First-principles data

When CdMnTe₂ in No. 164 is calculated with PET-OMat-S (machine-learned potential), the lowest optical phonon at the zone centre (negative if imaginary) is 58.14 cm⁻¹.